r²SCAN predicts that VHf₄N₄ (space group No. 87) has a worst-axis ρ_0λ of 26.8 ×10⁻¹⁶ Ω m² and a charge-current spin polarization P_j of -41 %.

r²SCAN gives Ga₉Fe₃Y₂ (space group No. 63) a mean atoms-in-molecules (AIM) charge on Y of 1.59 e, a mean atoms-in-molecules (AIM) charge on Fe of -0.18 e and a mean atoms-in-molecules (AIM) charge on Ga of -0.29 e.

r²SCAN predicts that Al₂Au₈Ti (space group No. 12) has a magnitude of the Al quadrupole coupling constant of 7.06 MHz and a highest zero-field quadrupole resonance frequency of the Al nuclei of 2.11 MHz.

r²SCAN gives LiGaOS (space group Pmc21) a Bader volume averaged over Li sites of 3.6 Å^3, a Bader volume averaged over Ga sites of 10.3 Å^3, a Bader volume averaged over O sites of 17.0 Å^3 and a Bader volume averaged over S sites of 31.1 Å^3.

r²SCAN+rVV10 gives C12H8Hg2I4N6 (space group P-1) a nearest-neighbour C–H distance of 1.08 Å, a distance between nearest nitrogen atoms of 1.31 Å, a nearest-neighbour C–N distance of 1.33 Å, a nearest-neighbour Hg–N distance of 2.49 Å and a nearest-neighbour Hg–I distance of 2.71 Å.

r²SCAN+U gives K₂CoN₂O₄Cl₂ (space group No. 2) a chlorine electric field gradient (V_zz) of 6.80 ×10²¹ V/m², a Cl quadrupolar asymmetry parameter η_Q of 0.24, a magnitude of the Cl quadrupole coupling constant of 13.4 MHz and a highest zero-field quadrupole resonance frequency of the Cl nuclei of 6.78 MHz.

r²SCAN gives ordered IrSn₀.₇₅Si₀.₂₅ (space group No. 6) (remark: metallic, and in good metals electrons carry most of the heat) a ratio of bulk to shear moduli (K/G) of 2.74, a compressional wave velocity of 4.25 km/s, a shear wave velocity of 2.10 km/s, a v_m of 2.36 km/s, a Debye temp. of 268 K and a κ_L,min of 0.68 W m⁻¹ K⁻¹.

r²SCAN gives Au₂LaSi₂ (space group No. 139) a distance between nearest silicon atoms of 2.37 Å, a nearest-neighbour Au–Si distance of 2.58 Å and a nearest-neighbour La–Si distance of 3.31 Å.

r²SCAN predicts that ReBa₂TlO₆ (space group No. 148) has a mean atomic volume of 16.9 A^3/atom.

r²SCAN gives BaTeO3 (space group P21) a Ba 5p orbital occupancy per atom of 5.9, a VBM-referenced center of mass of the occupied Ba 5p partial DOS of -10.22 eV, a Te 5s orbital occupancy per atom of 1.3, a VBM-referenced center of mass of the occupied Te 5s partial DOS of -7.60 eV, a Te 5p orbital occupancy per atom of 2.0 and a VBM-referenced center of mass of the occupied Te 5p partial DOS of -3.46 eV.

r²SCAN gives AlIn₂Mg₃ (space group No. 65) a volume-specific absorption cross-section σ_abs/V of a small sphere in H₂O (400–700 nm) of 5.1 μm²/μm³ and a volume-specific absorption cross-section σ_abs/V of a small sphere in H₂O (700–1350 nm) of 3.0 μm²/μm³.

r²SCAN+rVV10 gives SnPb₅Se₆ (space group No. 12) a Se 4p orbital occupancy per atom of 4.6 and a VBM-referenced center of mass of the occupied Se 4p partial DOS of -2.83 eV.

r²SCAN+U gives V₅Ti₂Li₅O₁₂ (space group No. 1) a mean atomic volume of 9.1 A^3/atom.

r²SCAN gives Ir₃MgCa₂ (space group No. 194) a DOS at E_F of 0.90 per eV per atom.

r²SCAN gives InPbCsF₆ (space group No. 74) an energy above the hull (EAH) of 37 meV atom⁻¹, a cohesive energy per atom of 4.02 eV atom⁻¹, a ρ_calc of 5.37 g/cm3 and a heat of formation with spin-orbit effects included of -2.740 eV atom⁻¹.

r²SCAN+rVV10 gives TlCe2Se6 (space group Immm) a formation energy from the elements of -1.38 eV atom⁻¹.